[PBEsol] RuNiAgAl2 (I4mm, tetragonal): incompressibility = 166 GPa
[SevenNet-0 (machine-learned potential)] La2AsTe (R3m, rhombohedral): incompressibility = 50 GPa
[PBEsol] K2BaMo2O8 (R-3m, rhombohedral): incompressibility = 37 GPa
[PET-OMat-S (machine-learned potential)] InSnSb2 (R-3m, rhombohedral): incompressibility = 53 GPa
[PET-MAD-S 1.6 (machine-learned potential)] ScZr4Al (Cmmm, orthorhombic): incompressibility = 74 GPa
[r2SCAN] Sc6Co3NiZn2 (I4mm) (remark: doubtful): incompressibility = 92 GPa
[PBEsol] Ca2HfZrSbP3 (Pm, monoclinic): incompressibility = 79 GPa
[PBEsol] Cd4Bi6O13 (Amm2, orthorhombic): incompressibility = 69 GPa